DFT results

Within RPBE-D3//r²SCAN+rVV10, TaCl5 adsorption on chlorinated rutile-phase TiO2(110) (2.6 Cl_t and 2.6 Cl_br per nm²) (coverage 0.87 per nm², intact) (remark: not checked against measurements; depends on the slab's thickness) is found to have an adsorption energy (negative if bound) of -0.72 eV.

The γ-line for a rigid shift of 1/3[-1100] on the (0001) plane of hexagonal SiC (No. 186) (4H polytype, in the glide set, with 2×10²⁰ free electrons per cm³) was studied in r²SCAN (remark: not checked against measurements), where its unstable stacking fault energy (relaxed only along the normal) equals 3101 mJ/m², its fraction of the slip at the energy's maximum (relaxed only along the normal) equals 0.5, its greatest restoring stress (relaxed only along the normal) equals 55.46 GPa and its fault energy after the whole slip (relaxed only along the normal) equals -1.0 mJ/m².

Within RPBE//rev-vdW-DF2, an overlayer of NO on Si-terminated TaSi2(10-12) (1.53 nm² cell) (remark: not checked against measurements; the surface itself rearranges; at best metastable in rev-vdW-DF2; lies above a mixture of thinner and denser layers in rev-vdW-DF2) is found to have a mean adsorption energy per adsorbate (negative if bound) (8.5 per nm²) of -1.24 eV.

Within PBE0-D3(BJ), the gas-phase reaction SbH → Sb + H is found to have a bond dissociation enthalpy at 298 K of 241.1 kJ/mol and a reaction entropy at 298 K and 1 bar of 83 J/(mol K).

The reaction Mg(C5H5)2(g) + H* → MgC5H5* + C5H6(g) (exchange with a surface group; the molecule's C atom bonds to the surface group's H atom, and the rest of the molecule stays on the surface) at a surface N atom on H-covered GaN(000-1) (H on three top atoms in four, 1.05 nm² cell) was studied in ωB97M-V//r²SCAN+rVV10 (remark: not checked against measurements), where its adsorption energy before reaction (negative if bound) equals -0.97 eV, its reaction energy (from the separated reactants to the separated products) equals -0.03 eV and its reaction energy (from the separated reactants to the adsorbed products, before desorption) equals 0.21 eV.

Within r²SCAN+rVV10, calcium- and zirconium-codoped wurtzite GaN, with 8.33% and 8.33% of cation sites occupied, respectively ((0001) film at -2% biaxial strain, one quasi-random Ga40Ca4Zr4N48 cell) (remark: not checked against measurements) is found to have an electromechanical coupling kt² of 1.5 %.

orthorhombic NiSi (No. 62) was studied in RPBE on rescaled r²SCAN geometries (remark: not checked against measurements), where its bulk ballistic conductance per area at 300 K (along [100]) equals 0.637 ×10¹⁵ S/m².

Within rev-vdW-DF2, the reaction WCp2* + H* → W(Cp)* + CpH* on W(110) (remark: the saddle is only one stage's, and another may be higher; DFT didn't follow the whole path) is found to have a W-C distance in the transition state (breaking bond) of 2.85 Å, a C-H distance in the transition state (forming bond) of 1.10 Å, a magnitude of the transition state's imaginary frequency (rigid slab) of 88 cm-1, a net Bader charge on the adsorbate in the transition state of -1.06 e and a zero-point correction to the forward barrier of 0.15 eV.

The reaction O-H* + (O)2Hf(NMe2)2* → (O)3Hf(NMe2)* + HNMe2 (later ligand exchange; following O-H* + Hf(NMe2)4 → O-Hf(NMe2)3* + HNMe2 and then O-H* + O-Hf(NMe2)3* → (O)2Hf(NMe2)2* + HNMe2; the grafted Hf is bonded to four O of the surface) on hydroxylated m-HfO2(-111) with 2.3 terminal and 2.3 bridging OH groups per nm² (1.31 nm² cell) was studied in r²SCAN+rVV10 (remark: may be largely strain; the initial surface has a lower form), where its zero-point correction to the reaction energy (to the separated products) equals 0.01 eV.

Within transition-state theory on optB88-vdW//r²SCAN+rVV10, the reaction Si3H8 → SiH(SiH3)2* + H* (opening one of the surface's Si-Si bonds) on H-terminated Si(100)-(2×1), one H per surface dimer atom (1.18 nm² cell, gas at 10 Pa) (remark: r2SCAN+rVV10 missed its lab check on sticking probabilities; with estimated vibrations) is found to have a log10 of the rate constant of the reaction from the adsorbed state in s⁻¹ (250 °C) of -7.6.

Within PBE0-D3(BJ)//ωB97X-D3(BJ), gas-phase dissociative attachment (e + Mo(C2H4)(CO)5 → C2H4 + Mo(CO)5⁻) (remark: not checked against measurements) is found to have a thermochemical threshold energy at 0 K of -0.81 eV.

the TS1 structure for attack of HF on Si(CH3)(NH2)2-NHSiH3 (a molecular model of SiCN) leading to Si–N cleavage in water (3 further explicit waters, etchant at 1 mol/L, associative path; at this point: Si-O forms) was studied in B3LYP-D4/C-PCM, where its Si-N distance (bond to the leaving group) equals 1.716 Å, its magnitude of the imaginary frequency equals 92 cm-1, its Si-O distance (forming bond) equals 2.416 Å and its angle between the forming bond and the bond to the leaving group equals 88 degrees.

Within r²SCAN+rVV10, an F atom (bonded to W) of intact adsorbed WF6 on adsorbate-free Mo (110) facet (coverage 0.89 per nm²) (remark: partly dissociated, with a bond stretched by over 18%; at best metastable, as a reacted form is lower) is found to have a bond length F-W of 1.90 Å and a height above the adsorbate-free surface's top heavy atom of 3.9 Å.

Within r²SCAN, a Ga atom (neighbours O at 1.92, 1.93, 2.03 and 2.15 Å; H at 1.59 Å; nearest metal Zn at 2.95 Å; 1.59 Å from the defect) at an O vacancy holding two H (charge 0; as two H on metals; the missing O was bonded to 2 Ga and 1 Zn; nearest metals Ga at 1.9 Å, Zn at 2.1 Å, Ga at 2.2 Å, In at 3.4 Å and Ga at 3.7 Å) in low-density a-InGaZnO4 (ρ = 5.24 g/cm³) (remark: such values missed their lab check; a learned potential made the glass; the sign means little, as η is near 1) is found to have a quadrupole coupling C_Q of ⁷¹Ga of 14.6 MHz and a field-gradient asymmetry η of 0.95.

Within PBEsol ΔSCF on r²SCAN+rVV10 geometries, an In atom (in CH4InO; bonded to O and C, and to 2 O of the surface) of the adsorbed product of the step O-InMe2* + H2O → O-InMe(OH)* + CH4 (earlier: InMe3 binds at O-H and loses Me as CH4) on (101) face of alpha-cristobalite SiO2 carrying 4.9 hydroxyls per square nanometre as single silanols (coverage 0.61 per nm²) (remark: not checked against measurements; the product may have lower forms) is found to have a core-level In 3d5/2 binding-energy shift (relative to In bonded to 3 C in gaseous InMe3) of 0.52 eV.

Within a collision-limit estimate on ωB97M-V//PBE0-D3(BJ) with Lindemann falloff, the gas-phase reaction cyclo[C(CH2)CHCHCHCH] → cyclo[C(CH2)CHCCHCH] + H (remark: not checked against measurements) is found to have a log10 of an upper bound on the rate constant in s⁻¹ (300 °C, in 100 Pa of N2) of -27.3.